DFT results

At the HSE06 level, GeAs2Se3 [P41212] shows a calculated band gap of 1.7 eV.
According to r2SCAN, InNb₅TaSb [No. 65] has a calculated band gap of 0.0 eV.